Calculated properties

According to Boltzmann equation in r2SCAN, with Pt's mass set to 42, Mg₂Pt₃O₈ in R3̄m, No. 166 (temperature: 300, mass of: Pt, mass: 42.0) has a coherence fraction κ_C/(κ_P + κ_C) at room temperature from r2SCAN BTE calculations with one element's mass modified of 2.22 %, a four-phonon contribution to the total scattering rate of heat-carrying phonons at room temperature with one element's mass modified (BTE, r2SCAN) of 7.5 %, a phonon mean free path at 50% cumulative lattice thermal conductivity at room temperature (BTE, r2SCAN, one element's mass changed) of 57.4 nm, an a-axis lattice thermal conductivity κ_lat at room temperature with mass substitution on one element (r2SCAN, phonon BTE) of 24.38 W/mK, a r2SCAN lattice thermal conductivity κ_lat in the b direction at room temperature from the Boltzmann transport equation with one element's mass altered of 24.38 W/mK and a κ_L along c at room temperature (r2SCAN BTE, mass of one atomic species changed) of 11.98 W/mK.
At the Boltzmann equation in r2SCAN, with Mg's mass set to 91.2 level, MgZrN₂ in I4₁/amd, No. 141 (temperature: 300, mass of: Mg, mass: 91.2) shows a coherence fraction κ_C/(κ_P + κ_C) at room temperature from r2SCAN BTE calculations with one element's mass modified of 3.54 %, a four-phonon contribution to the total scattering rate of heat-carrying phonons at room temperature with one element's mass modified (BTE, r2SCAN) of 11.6 %, a phonon mean free path at 50% cumulative lattice thermal conductivity at room temperature (BTE, r2SCAN, one element's mass changed) of 43.7 nm, an a-axis lattice thermal conductivity κ_lat at room temperature with mass substitution on one element (r2SCAN, phonon BTE) of 11.32 W/mK, a r2SCAN lattice thermal conductivity κ_lat in the b direction at room temperature from the Boltzmann transport equation with one element's mass altered of 11.32 W/mK and a κ_L along c at room temperature (r2SCAN BTE, mass of one atomic species changed) of 8.31 W/mK.
At the Boltzmann equation in r2SCAN+rVV10, with Si's mass set to 72.6 level, Sr4SiP4 in P-43n (temperature: 300, mass of: Si, mass: 72.6) shows a coherence fraction κ_C/(κ_P + κ_C) at room temperature from r2SCAN BTE calculations with one element's mass modified of 12.21 %, a four-phonon contribution to the total scattering rate of heat-carrying phonons at room temperature with one element's mass modified (BTE, r2SCAN) of 2.8 %, a phonon mean free path at 50% cumulative lattice thermal conductivity at room temperature (BTE, r2SCAN, one element's mass changed) of 150.6 nm, an a-axis lattice thermal conductivity κ_lat at room temperature with mass substitution on one element (r2SCAN, phonon BTE) of 3.84 W/mK, a r2SCAN lattice thermal conductivity κ_lat in the b direction at room temperature from the Boltzmann transport equation with one element's mass altered of 3.84 W/mK and a κ_L along c at room temperature (r2SCAN BTE, mass of one atomic species changed) of 3.84 W/mK.
According to Boltzmann equation in r2SCAN, with N's mass set to 100, Hf₂ZrN₄ in Cmcm, No. 63 (temperature: 300, mass of: N, mass: 100.0) has a coherence fraction κ_C/(κ_P + κ_C) at room temperature from r2SCAN BTE calculations with one element's mass modified of 7.13 %, a four-phonon contribution to the total scattering rate of heat-carrying phonons at room temperature with one element's mass modified (BTE, r2SCAN) of 9.9 %, a phonon mean free path at 50% cumulative lattice thermal conductivity at room temperature (BTE, r2SCAN, one element's mass changed) of 10.2 nm, an a-axis lattice thermal conductivity κ_lat at room temperature with mass substitution on one element (r2SCAN, phonon BTE) of 9.66 W/mK, a r2SCAN lattice thermal conductivity κ_lat in the b direction at room temperature from the Boltzmann transport equation with one element's mass altered of 6.05 W/mK and a κ_L along c at room temperature (r2SCAN BTE, mass of one atomic species changed) of 4.11 W/mK.
At the Boltzmann equation in r2SCAN+rVV10, with In's mass set to 300 level, TlSe-type thallium indium disulfide in I4/mcm, No. 140 (temperature: 300, grain: 20, mass of: In, mass: 300.0) shows a coherence fraction κ_C/(κ_P + κ_C) at room temperature from r2SCAN BTE calculations with one element's mass modified of 13.37 %, a four-phonon contribution to the total scattering rate of heat-carrying phonons at room temperature with one element's mass modified (BTE, r2SCAN) of 31.8 %, a phonon mean free path at 50% cumulative lattice thermal conductivity at room temperature (BTE, r2SCAN, one element's mass changed) of 4.0 nm, an a-axis lattice thermal conductivity κ_lat at room temperature with mass substitution on one element (r2SCAN, phonon BTE) of 0.42 W/mK, a r2SCAN lattice thermal conductivity κ_lat in the b direction at room temperature from the Boltzmann transport equation with one element's mass altered of 0.42 W/mK and a κ_L along c at room temperature (r2SCAN BTE, mass of one atomic species changed) of 1.57 W/mK.
According to Boltzmann equation in r2SCAN+rVV10, with Zr's mass set to 47.9, half-Heusler zirconium nickel tin (temperature: 300, mass of: Zr, mass: 47.9) has a coherence fraction κ_C/(κ_P + κ_C) at room temperature from r2SCAN BTE calculations with one element's mass modified of 0.43 %, a four-phonon contribution to the total scattering rate of heat-carrying phonons at room temperature with one element's mass modified (BTE, r2SCAN) of 3.3 %, a phonon mean free path at 50% cumulative lattice thermal conductivity at room temperature (BTE, r2SCAN, one element's mass changed) of 97.1 nm, an a-axis lattice thermal conductivity κ_lat at room temperature with mass substitution on one element (r2SCAN, phonon BTE) of 20.84 W/mK, a r2SCAN lattice thermal conductivity κ_lat in the b direction at room temperature from the Boltzmann transport equation with one element's mass altered of 20.84 W/mK and a κ_L along c at room temperature (r2SCAN BTE, mass of one atomic species changed) of 20.84 W/mK.
At the Boltzmann equation in r2SCAN, with Be's mass set to 65.4 level, Zn₃BeS₄ in R3m, No. 160 (temperature: 300, grain: 20, mass of: Be, mass: 65.4) shows a coherence fraction κ_C/(κ_P + κ_C) at room temperature from r2SCAN BTE calculations with one element's mass modified of 2.31 %, a four-phonon contribution to the total scattering rate of heat-carrying phonons at room temperature with one element's mass modified (BTE, r2SCAN) of 10.2 %, a phonon mean free path at 50% cumulative lattice thermal conductivity at room temperature (BTE, r2SCAN, one element's mass changed) of 104.7 nm, an a-axis lattice thermal conductivity κ_lat at room temperature with mass substitution on one element (r2SCAN, phonon BTE) of 13.70 W/mK, a r2SCAN lattice thermal conductivity κ_lat in the b direction at room temperature from the Boltzmann transport equation with one element's mass altered of 13.70 W/mK and a κ_L along c at room temperature (r2SCAN BTE, mass of one atomic species changed) of 15.89 W/mK.
At the Boltzmann equation in r2SCAN, with Si's mass set to 72.6 level, Ga₂SiO₄F₂ in Pnma, No. 62 (temperature: 300, mass of: Si, mass: 72.6) shows a coherence fraction κ_C/(κ_P + κ_C) at room temperature from r2SCAN BTE calculations with one element's mass modified of 3.91 %, a four-phonon contribution to the total scattering rate of heat-carrying phonons at room temperature with one element's mass modified (BTE, r2SCAN) of 3.3 %, a phonon mean free path at 50% cumulative lattice thermal conductivity at room temperature (BTE, r2SCAN, one element's mass changed) of 108.4 nm, an a-axis lattice thermal conductivity κ_lat at room temperature with mass substitution on one element (r2SCAN, phonon BTE) of 14.02 W/mK, a r2SCAN lattice thermal conductivity κ_lat in the b direction at room temperature from the Boltzmann transport equation with one element's mass altered of 12.21 W/mK and a κ_L along c at room temperature (r2SCAN BTE, mass of one atomic species changed) of 13.57 W/mK.
At the Boltzmann equation in r2SCAN+rVV10, with In's mass set to 7 level, chalcopyrite lithium indium telluride (temperature: 300, mass of: In, mass: 7.0) shows a coherence fraction κ_C/(κ_P + κ_C) at room temperature from r2SCAN BTE calculations with one element's mass modified of 1.92 %, a four-phonon contribution to the total scattering rate of heat-carrying phonons at room temperature with one element's mass modified (BTE, r2SCAN) of 20.6 %, a phonon mean free path at 50% cumulative lattice thermal conductivity at room temperature (BTE, r2SCAN, one element's mass changed) of 104.4 nm, an a-axis lattice thermal conductivity κ_lat at room temperature with mass substitution on one element (r2SCAN, phonon BTE) of 4.88 W/mK, a r2SCAN lattice thermal conductivity κ_lat in the b direction at room temperature from the Boltzmann transport equation with one element's mass altered of 4.88 W/mK and a κ_L along c at room temperature (r2SCAN BTE, mass of one atomic species changed) of 6.43 W/mK.
According to Boltzmann equation in r2SCAN, with O's mass set to 26.9, Cd₂In₂O₅ in R3m, No. 160 (temperature: 300, mass of: O, mass: 26.9) has a coherence fraction κ_C/(κ_P + κ_C) at room temperature from r2SCAN BTE calculations with one element's mass modified of 4.95 %, a four-phonon contribution to the total scattering rate of heat-carrying phonons at room temperature with one element's mass modified (BTE, r2SCAN) of 16.8 %, a phonon mean free path at 50% cumulative lattice thermal conductivity at room temperature (BTE, r2SCAN, one element's mass changed) of 17.6 nm, an a-axis lattice thermal conductivity κ_lat at room temperature with mass substitution on one element (r2SCAN, phonon BTE) of 5.34 W/mK, a r2SCAN lattice thermal conductivity κ_lat in the b direction at room temperature from the Boltzmann transport equation with one element's mass altered of 5.34 W/mK and a κ_L along c at room temperature (r2SCAN BTE, mass of one atomic species changed) of 3.67 W/mK.
At the Boltzmann equation in r2SCAN, with Ca's mass set to 87.6 level, Ca(N₃)₂ (calcium azide) in Fddd, No. 70 (temperature: 300, grain: 50, mass of: Ca, mass: 87.6) shows a coherence fraction κ_C/(κ_P + κ_C) at room temperature from r2SCAN BTE calculations with one element's mass modified of 20.00 %, a four-phonon contribution to the total scattering rate of heat-carrying phonons at room temperature with one element's mass modified (BTE, r2SCAN) of 28.0 %, a phonon mean free path at 50% cumulative lattice thermal conductivity at room temperature (BTE, r2SCAN, one element's mass changed) of 7.7 nm, an a-axis lattice thermal conductivity κ_lat at room temperature with mass substitution on one element (r2SCAN, phonon BTE) of 2.30 W/mK, a r2SCAN lattice thermal conductivity κ_lat in the b direction at room temperature from the Boltzmann transport equation with one element's mass altered of 2.53 W/mK and a κ_L along c at room temperature (r2SCAN BTE, mass of one atomic species changed) of 1.63 W/mK.
According to Boltzmann equation in r2SCAN, with Nb's mass set to 180.9, BaNb₈O₁₄ in Pbam, No. 55 (temperature: 300, mass of: Nb, mass: 180.9) has a coherence fraction κ_C/(κ_P + κ_C) at room temperature from r2SCAN BTE calculations with one element's mass modified of 5.76 %, a four-phonon contribution to the total scattering rate of heat-carrying phonons at room temperature with one element's mass modified (BTE, r2SCAN) of 3.9 %, a phonon mean free path at 50% cumulative lattice thermal conductivity at room temperature (BTE, r2SCAN, one element's mass changed) of 73.2 nm, an a-axis lattice thermal conductivity κ_lat at room temperature with mass substitution on one element (r2SCAN, phonon BTE) of 4.99 W/mK, a r2SCAN lattice thermal conductivity κ_lat in the b direction at room temperature from the Boltzmann transport equation with one element's mass altered of 6.66 W/mK and a κ_L along c at room temperature (r2SCAN BTE, mass of one atomic species changed) of 8.06 W/mK.
At the Boltzmann equation in r2SCAN+rVV10, with Ag's mass set to 300 level, AgCu₂TaSe₄ in P4̄2m, No. 111 (temperature: 300, mass of: Ag, mass: 300.0) shows a coherence fraction κ_C/(κ_P + κ_C) at room temperature from r2SCAN BTE calculations with one element's mass modified of 2.00 %, a four-phonon contribution to the total scattering rate of heat-carrying phonons at room temperature with one element's mass modified (BTE, r2SCAN) of 16.0 %, a phonon mean free path at 50% cumulative lattice thermal conductivity at room temperature (BTE, r2SCAN, one element's mass changed) of 121.8 nm, an a-axis lattice thermal conductivity κ_lat at room temperature with mass substitution on one element (r2SCAN, phonon BTE) of 2.69 W/mK, a r2SCAN lattice thermal conductivity κ_lat in the b direction at room temperature from the Boltzmann transport equation with one element's mass altered of 2.69 W/mK and a κ_L along c at room temperature (r2SCAN BTE, mass of one atomic species changed) of 2.34 W/mK.
According to Boltzmann equation in r2SCAN, with Al's mass set to 12, CaAl₂O₄ (monocalcium aluminate) in P2₁/m, No. 11 (temperature: 300, mass of: Al, mass: 12.0) has a coherence fraction κ_C/(κ_P + κ_C) at room temperature from r2SCAN BTE calculations with one element's mass modified of 3.29 %, a four-phonon contribution to the total scattering rate of heat-carrying phonons at room temperature with one element's mass modified (BTE, r2SCAN) of 3.8 %, a phonon mean free path at 50% cumulative lattice thermal conductivity at room temperature (BTE, r2SCAN, one element's mass changed) of 36.2 nm, an a-axis lattice thermal conductivity κ_lat at room temperature with mass substitution on one element (r2SCAN, phonon BTE) of 21.05 W/mK, a r2SCAN lattice thermal conductivity κ_lat in the b direction at room temperature from the Boltzmann transport equation with one element's mass altered of 18.32 W/mK and a κ_L along c at room temperature (r2SCAN BTE, mass of one atomic species changed) of 13.32 W/mK.
According to Boltzmann equation in r2SCAN, with O's mass set to 64, Nd₃GaO₆ in Cmc2₁, No. 36 (temperature: 300, mass of: O, mass: 64.0) has a coherence fraction κ_C/(κ_P + κ_C) at room temperature from r2SCAN BTE calculations with one element's mass modified of 12.00 %, a four-phonon contribution to the total scattering rate of heat-carrying phonons at room temperature with one element's mass modified (BTE, r2SCAN) of 6.0 %, a phonon mean free path at 50% cumulative lattice thermal conductivity at room temperature (BTE, r2SCAN, one element's mass changed) of 25.1 nm, an a-axis lattice thermal conductivity κ_lat at room temperature with mass substitution on one element (r2SCAN, phonon BTE) of 2.91 W/mK, a r2SCAN lattice thermal conductivity κ_lat in the b direction at room temperature from the Boltzmann transport equation with one element's mass altered of 2.48 W/mK and a κ_L along c at room temperature (r2SCAN BTE, mass of one atomic species changed) of 3.55 W/mK.
According to Boltzmann equation in r2SCAN, with Li's mass set to 1, LiYF4 in I41/a (temperature: 300, grain: 20, mass of: Li, mass: 1.0) has a coherence fraction κ_C/(κ_P + κ_C) at room temperature from r2SCAN BTE calculations with one element's mass modified of 5.23 %, a four-phonon contribution to the total scattering rate of heat-carrying phonons at room temperature with one element's mass modified (BTE, r2SCAN) of 6.7 %, a phonon mean free path at 50% cumulative lattice thermal conductivity at room temperature (BTE, r2SCAN, one element's mass changed) of 43.4 nm, an a-axis lattice thermal conductivity κ_lat at room temperature with mass substitution on one element (r2SCAN, phonon BTE) of 5.93 W/mK, a r2SCAN lattice thermal conductivity κ_lat in the b direction at room temperature from the Boltzmann transport equation with one element's mass altered of 5.93 W/mK and a κ_L along c at room temperature (r2SCAN BTE, mass of one atomic species changed) of 7.45 W/mK.